First-principles data

## amorphous InGaZnO4 of low density (4.75 g/cm³), O atom (bonded to 1 In, 2 Ga and 1 Zn; 3.12 Å from the defect) at an O vacancy holding one H (charge +1; as H on metal; the missing O was bonded to 1 In, 1 Ga and 2 Zn; nearest metals Zn at 1.7 Å, Zn at 1.9 Å, Ga at 2.2 Å, In at 2.5 Å and Zn at 3.1 Å)
r2SCAN results
remark: such values missed their lab check; a learned potential made the glass
nuclear quadrupole coupling constant C_Q of ¹⁷O: -3.49 MHz
EFG tensor asymmetry: 0.56